Computed values

[ensemble Monte Carlo (on r2SCAN's valleys corrected by HSE06, with an input set by hand)] orthorhombic ordered Mg₀.₅Zn₀.₅Se in Pmn2₁, #31, bands: hse06, direction: fastest, kelvin: 300, field: 100, length: 50, height: 0.17 (remark: with an input chosen by hand): peak drift velocity v_p of electrons = 1.07 10⁷ cm/s, electric field to reach 90% of the maximum electron drift velocity = 26 kV/cm, drop in electron drift velocity from its peak to its value at twice the peak field = 7 %, drift velocity of electrons in an electric field of 100 kV/cm = 1.00 10⁷ cm/s, ensemble-averaged electron energy at a field strength of 100 kV/cm = 0.257 eV, mean electron velocity over the first 50 nm of travel (E = 100 kV/cm) = 1.65 10⁷ cm/s
[DFT-r2SCAN] B20 RuGe in P213, (210) surface: E_surf = 1.80 J/m²
[r2SCAN+rVV10] tetragonal AgCuZnSiTe₄ in I4̄, #82, temperature: 300: LTC in the direction of easiest heat flow at 300 K from the phonon Boltzmann equation at the r2SCAN level = 3.41 W m-1 K-1, κ_L (avg., isotopically pure, 300 K, r2SCAN-BTE) = 3.37 W m-1 K-1, r2SCAN BTE 4ph share of heat-carrying phonon scattering at T = 300 K = 18.4 %, phonon MFP at 50% of cumulative κ_L at 300 K from the Boltzmann transport equation with r2SCAN = 96.7 nm, κ_lat along the a axis at 300 K from the phonon Boltzmann equation in r2SCAN = 3.41 W m-1 K-1, κ_ph(300 K) parallel to b from the Peierls–Boltzmann equation at the r²SCAN level = 3.41 W m-1 K-1
[DFT-r2SCAN] monoclinic NaTe₂IO₈ in C2/c, #15: magnetic moment = 0.00 μ_B/atom